Simulation summary

According to HSE06 hybrid DFT, interstitial C next to interstitial O in 4H-SiC (P63mc) (4H polytype, charge +1, spin 1/2, about Cs symmetry, nucleus: C with 1 C at 1.44 Å and 3 Si at 1.85 to 1.92 Å, 1.44 Å from the atom with the most spin) has a carbon-13 contact hyperfine coupling of -11.9 MHz, a ¹³C anisotropic hyperfine parameter b (A∥ = a + 2b) of 7.14 MHz, a Voronoi atomic spin population ρ of 0.069 electrons, a l = 0 projected spin population in the atom's PAW sphere of -0.001 electrons and a spin-up minus spin-down p occupation in the atom's PAW sphere of 0.022 electrons.